DFT results

1T-SnSe2 (P-3m1), -2.25% uniaxial strain along [1-100], other dimensions held | GW (G₀W₀@PBEsol) | theoretical band gap E$_g$: 0.60 eV [lab value: unstrained SnSe2 (CdI2 type (C6), P-3m1): band gap = 1.0 eV (indirect)]
HfPtSSe3 (Pm) | HSE06@PBE | theoretical direct band gap: 1.314 eV
LaSnAlTiO6 (F-43m), +2% uniaxial strain along [111] | SCAN (remark: doubtful) | directionally averaged hole effective mass (harmonic mean): 0.994 mₑ
AlBP$_2$ (P$\bar{6}$m2) | rev-vdW-DF2 | near-Fermi-level density of states (DOS, window half-width ≈ 0.4 eV): 0.291 states/eV per atom
Zn2AsBr (R3m, No. 160) | PET-OMat-S (machine-learned potential) (remark: doubtful: it relaxed to a cell whose proportions differ from the given one's by over 8%) | volume: 28.6 Å3/atom
HfZrTiSe$_6$ (P3m1) | rev-vdW-DF2 | E$_f$: -1.27 eV per atom
Ga$_3$PBiSb (P3m1) | DFT (PBE) | near-Fermi-level density of states (DOS, window half-width ≈ 0.2 eV): 0.093 states/eV per atom
Ba$_2$SnTiSe$_6$ (Pmm2) | DFT (PBE) | E$_f$: -1.17 eV per atom